Simulation summary

Within HSE06, a Cd_In center (10-fold site) in Zn2In3 (space group P63/mmc, hexagonal) (sublattice concentration 1/18) is found to have an electronic density of states near the Fermi level (within about 0.4 eV) of 0.337 states/eV per atom.

Within r2SCAN+rVV10, an ultrathin sheet of HfPt2S3Se3 (space group Cm, monoclinic) (3-layer-thick film) (remark: doubtful) is found to have an EA of 5.28 eV.

Within sX-LDA, a (110) slab of MgCd2Te3 (space group Cmc21, orthorhombic) (4.5 Å thick film) is found to have an E_vac − E_VBM of 6.28 eV.

Within HSE06, a (010) slab of GeO2 (germanium dioxide) (space group Cc, monoclinic) (4.5 Å thick film) is found to have an E_vac − E_VBM of 9.56 eV.

Within r2SCAN+rVV10, a (10-11) slab of RhPd4 (space group R-3m, rhombohedral) (9.4 Å thick film) is found to have an electronic density of states near the Fermi level (within about 0.2 eV) of 1.856 states/eV per atom.

A (110) film of La4Sc (about 8 Å thick ({100} on the underlying cubic axes), with Y for the outermost La) was studied in HISS, where its vacuum work function equals 2.79 eV.

Within r2SCAN+rVV10, a Cd_La center in rhombohedral perovskite lanthanum gallate (sublattice concentration 1/8) (remark: doubtful) is found to have a M_tot per cell of 0.923 Bohr magnetons.

Within PBEsol, Rb3KZn2Sn2 (space group Pm) is found to have an E_f of -0.15 eV/atom.

Within r2SCAN, Ga substituting for Zn (site 1 of 2) in CdZn2Se3 (space group P3m1) (1 in 8) is found to have a substitutional energy of 1.38 eV.

Within HSE06, Rb6Zr3S2F16 (space group P1, triclinic) (far configuration) (remark: doubtful: it includes the strain energy of another functional's geometry) is found to have a pair binding energy (negative = bound) of -3.154 eV.

A neutral Se-on-Pb antisite (site 2 of 2) in Pb3SSe2 (space group C2/c) (36-atom cell, from the pure elements) was studied in SOGGA (remark: doubtful: it includes the strain energy of another functional's geometry), where its formation enthalpy equals 2.13 eV.

Within MVS, a N_C center in MgHf2C (space group R-3m, rhombohedral) (sublattice concentration 1/13) is found to have an electronic density of states near the Fermi level (within about 0.4 eV) of 0.377 states/eV per atom.

Pt3Cu2 (space group C2/m, monoclinic) was studied in HSE06, where its V/N equals 14.0 A^3/atom.

Within PBEsol, Hf3ZrN4 (space group P-6m2, hexagonal) is found to have an electronic density of states near the Fermi level (within about 0.4 eV) of 0.244 states/eV per atom.

InAl4As3Sb2 (space group Cm, monoclinic) was studied in SCAN, where its calculated smallest direct gap equals 1.320 eV.

Ta2RuNiSi2 (space group R3m, rhombohedral) was studied in MACE-MPA-0 (machine-learned potential), where its C44 equals 66.37 GPa, its Voigt-Reuss-Hill Poisson ratio ν_VRH equals 0.367, its isotropic aggregate VP equals 5.607 km s⁻¹, its transverse wave speed cT in a polycrystalline solid equals 2.571 km s⁻¹ and its Debye temperature from elastic wave velocities equals 340.5 K.

The (10-10) surface of WCo5 (space group P-62m) (7.5 Å film) was studied in PBEsol, where its specific surface energy equals 3.30 J/m^2.

Within HSE06, a (001) slab of MgNiO3 (space group Pnma, orthorhombic) (7.3 Å thick film) is found to have a calculated smallest direct gap of 1.279 eV.

Within MACE-MPA-0 (machine-learned potential), a (110) slab of MnP-type platinum monogermanide (6.2 Å thick film) is found to have a specific surface energy of 1.06 J/m^2.

Within PBEsol, a Nb_V center in UV2O6 (space group P-31m, trigonal) (Nb doping level: 25%) is found to have a lattice parameter along the a axis of 5.001 Å, a c-axis lattice parameter of 4.838 Å, a mean distance between the dopant and its 6 nearest neighbours of 2.007 Å and a ΔV_atom/V_atom of 3.698 %.

A neutral Vac_O center in Y3ZrO (space group Pm-3m, cubic) (supercell size: 40 atoms, reference: pure elements) was studied in r2SCAN, where its formation enthalpy equals 6.26 eV.

An ultrathin sheet of C (carbon) (space group P6/mmm, hexagonal) (4-layer-thick film) was studied in r2SCAN+rVV10, where its energy of cleavage equals 0.33 J/m^2.

Within HSE06, a (11-20) slab of PdAuIn (space group R-3m, rhombohedral) (8.8 Å thick film) (remark: doubtful: it includes the strain energy of another functional's geometry) is found to have a specific surface energy of 0.75 J/m^2.

Within HISS, a (110) slab of CaY2Ru (space group P4/mmm, tetragonal) (4.8 Å thick film) is found to have an electronic density of states near the Fermi level (within about 0.2 eV) of 0.861 states/eV per atom.

Within LDA, a neutral Vac_Co center in LiZrCoGe (space group F-43m, cubic) (32-atom host supercell) is found to have a calculated max. energy gap near EF of 0.794 eV and a calculated gap between the highest occupied and lowest unoccupied levels of 0.000 eV.

Within r2SCAN+SOC, a neutral Vac_Ba center in Ba2Au4GaGe3 (space group P-4m2, tetragonal) (supercell size: 30 atoms, reference: pure elements) (remark: doubtful: it includes the strain energy of another functional's geometry) is found to have a formation enthalpy of 3.93 eV.

A (100) slab of Pd6CuAs (space group I4/mmm, tetragonal) (4.0 Å thick film) was studied in PBEsol, where its specific surface energy equals 1.52 J/m^2.

spinel Mg2VO4 was studied in optB88-vdW, where its electronic density of states near the Fermi level (within about 0.4 eV) equals 0.370 states/eV per atom, its spin polarization P close to the Fermi level equals 99.87 % and its largest atomic spin magnetic moment equals 0.940 Bohr magnetons.

Within PET-OMat-S (machine-learned potential), a (010) slab of HgZn2SSe2 (space group Imm2, orthorhombic) (4.0 Å thick film) is found to have a specific surface energy of 0.19 J/m^2.

Within r2SCAN, a neutral Vac_Se center (next to 1 Ag and 1 Se) in CsAgSe4 (space group P212121, orthorhombic) (supercell size: 24 atoms, reference: pure elements) is found to have a formation enthalpy of 0.60 eV.

InAlO3 (space group R3c, rhombohedral) was studied in r2SCAN, where its E_f equals -2.52 eV/atom.

A (100) slab of LaRu2SiAs (space group I4mm, tetragonal) (8.4 Å thick film) was studied in HSE06, where its vacuum work function equals 4.01 eV.